Calculated properties

Q: What does r²SCAN give for GeNF in P-3m1?
A: The r2SCAN electronic dielectric constant is 3.40.

Task: estimate the r²SCAN result for Ag8NbP7N16 in P-4.
Answer: r2SCAN electronic dielectric constant 6.02

Task: estimate the r²SCAN result for PdGa5Al3O14 in Cm.
Answer: r2SCAN electronic dielectric constant 4.04

Q: What does r²SCAN give for ordered Mg0.25Hg0.5Cd0.25Se in I-42m?
A: The r2SCAN electronic dielectric constant is 7.71.

Task: estimate the r²SCAN result for ordered Ba0.5Sr0.5O in R-3m.
Answer: r2SCAN electronic dielectric constant 3.75

Q: What does r²SCAN give for ferroelectric orthorhombic hafnium oxide?
A: The r2SCAN electronic dielectric constant is 4.70.
Experimentally, HfO2 (phase not stated) has an electronic permittivity of 4 (from refractive index squared).

Task: estimate the r²SCAN result for Cs2PdTe2 in Pmmn.
Answer: r2SCAN electronic dielectric constant 6.67

Q: What does r²SCAN give for CuScS2 in P3m1?
A: The r2SCAN electronic dielectric constant is 9.34.

Task: estimate the r²SCAN result for silver sulfide bromide in Cmcm.
Answer: r2SCAN electronic dielectric constant 6.48

Task: estimate the r²SCAN result for Li12Cu10Te11 in C2.
Answer: r2SCAN electronic dielectric constant 8.98

Task: estimate the r²SCAN result for lanthanum hafnate pyrochlore.
Answer: r2SCAN electronic dielectric constant 4.31

Q: What does r²SCAN give for Li10Lu10O19 in C2?
A: The r2SCAN electronic dielectric constant is 4.03.